First-principles data

Within HSE, a Si dangling bond (backed by one Ge, one O and one Si) near the interface of HfO2/SiO2 on Si0.5Ge0.5(001) strained to Si (0.7 Å into the Si0.5Ge0.5 from interface 1, the upper (001) face of Si0.5Ge0.5 against SiO2, total charge +1, reaction: Si-H + H in a bond of the channel → bare Si + H2) (remark: one path at one site in one model; this method missed its lab check) is found to have an initial state (IS) energy with the zero set at the noninteracting neutral dangling bond, gas-phase H2 and Si0.5Ge0.5 valence-band-edge hole of 0.03 eV, an E_saddle w.r.t. isolated dangling bond (q = 0) + H2(g) + hole at the Si0.5Ge0.5 VB edge of 0.85 eV and an EFS relative to isolated DB⁰ + H2(g) + h⁺ at the Si0.5Ge0.5 VBM of 0.12 eV.